At the r²SCAN level, In in I4/mmm (body-centred tetragonal structure, in shear on (011) along [1-11], other stresses relaxed) (remark: in r2SCAN the structure is unstable, or nearly so, even before it's strained) shows a minimum In–In distance at maximum stress among atoms that are neighbors in the unstrained crystal of 3.18 Å and a length of the longest original In–In bond at the stress maximum of 3.55 Å.